harmonic transition-state theory on r2SCAN+rVV10//rev-vdW-DF2 predicts that the ring-opening step cyclo[C(CC)CCC(CH3)(O)CHCH]* -> CH3C(O)CHCHC(CC)CC* on the Ru(10-11) surface (remark: the same calculation in rev-vdW-DF2 missed its lab check on barriers) has a log10(kf/s⁻¹) at 200 °C of 4.9, a log10(kf/s⁻¹) at 300 °C of 6.4, a log10(kf/s⁻¹) at 400 °C of 7.4 and a 300 °C reverse rate constant, log10(k/s⁻¹) of 1.3.